Simulation summary

wurtzite CuCl (space group P63mc), -1.5% biaxial strain in the (0001) plane by GGA-PBE => computed bandgap 0.59 eV [experiment: unstrained CuCl (zincblende, F-43m): band gap 3.4 eV]